Calculated properties

BEEF-vdW gives Cr3Nb3C [Fd-3m, #227] (remark: doubtful: it includes the strain energy of another functional's geometry) a ΔEf of -0.21 eV/atom. MACE-MPA-0 (machine-learned potential) gives CuCo4Se8 [F-43m, #216] an arithmetic mean of the Voigt and Reuss shear moduli of 24.97 GPa, a modulus of elasticity (Hill average) of 65.95 GPa, an elastic stiffness coefficient c11 of 90.83 GPa, an elastic stiffness coefficient c12 of 46.46 GPa, an elastic stiffness coefficient c44 of 27.02 GPa and a Poisson's ratio (Hill) of 0.321.